{"formula": "wurtzite-structure AlN with 6.25% cation-site occupancy by zirconium and 2.08% charge-compensating metal-site vacancies", "case": "(0001) thin film under +3% biaxial strain, one quasirandom Al44Zr3N48 supercell", "xc": "DFT-PBEsol", "remark": "not checked against measurements", "lattice constant a [Å]": 3.253, "lattice parameter c [Å]": 4.832}
{"formula": "Ga,V-codoped polar orthorhombic Hf0.5Zr0.5O2 (Pca2₁) with 9.38% Ga and 9.38% V on the cation sites", "case": "fully relaxed, single Hf13Zr13Ga3V3O64 SQS", "xc": "r²SCAN+rVV10", "remark": "not checked against measurements", "lattice constant a [Å]": 5.290, "cell parameter b [Å]": 4.988, "lattice parameter c [Å]": 5.035}